Simulation summary

* low cristobalite (silica), (001) surface, 7.1 Å thick: DFT (LDA) (remark: doubtful: it includes the strain energy of another functional's geometry) specific surface energy 2.14 J m⁻² [expt.: SiO2 (phase not stated): mean surface energy 0.287 J/m² (surface free energy in vacuo)]
* chalcopyrite MgSiN2 (I-42d), (110) surface, 9.8 Å film: HSE06@PBE valence band maximum below the vacuum level 6.25 eV
* RuB2 (Pmmn), neutral B vacancy, 24-atom cell, B-rich: DFT (r2SCAN) energy of formation 1.23 eV
* NdGaO3 (R-3c): MACE-MPA-0 (machine-learned potential) enthalpy of formation -2.78 eV atom⁻¹
* sodium lanthanum oxide (R3̄m): HSE06@PBE calculated E_g (direct) 5.917 eV
* monoclinic gallium telluride (C2/m), two-dimensional crystal, 1 layer thick: PBE+D3(BJ) harmonic mean of the directional hole effective masses 0.334 m₀
* (110) L21 Co₂CrSi surface, 8.0 Å thick: PET-OMat-S (machine-learned potential) specific surface energy 2.06 J m⁻²
* boron nitride (P6̄m2), two-dimensional crystal, 2-layer stack: rev-vdW-DF2 harmonic mean of the directional hole effective masses 1.316 m₀